First-principles data

w-BN by PBE+D3(BJ) → calculated band gap Eg 5.28 eV [measured: BN (hexagonal, P63/mmc): band gap = 6.4 eV (approximate)]
GeBiSb3Te7 (P3m1, #156), (0001) biaxial strain, ε = +1.5% by DFT-LDA → calculated band gap Eg 0.19 eV
CdMgZn2Se4 (P-42m, #111), (110) biaxial strain, ε = +1.6% by DFT (PBE) → calculated band gap Eg 1.07 eV
InAlPSb (R3m) by DFT (r2SCAN) → calculated band gap Eg 0.51 eV